Computed values

1. NiAg2Cu2Ir2 (space group P1), P1-type order, 46% pairs of dissimilar atoms: r2SCAN meta-GGA mean atomic volume 13.8 A^3/atom
2. BaPb2Te3 (space group P-3m1), under biaxial strain of -1% in the (0001) plane: AM05 mean atomic volume 36.3 A^3/atom